With r2SCAN+DMFT at 600 K, we obtain for BaLaTiNbO6 (No. 215) (double counting: following, bands: r2scan, kelvin: 600) a DMFT magnetic-ion character of the band-edge states (lesser of the two edge values, 0 if there is no gap or a broad band defines it) of 0.00 %.

With r2SCAN, we obtain for Mg3BN3 (No. 194) a B0 of 108 GPa.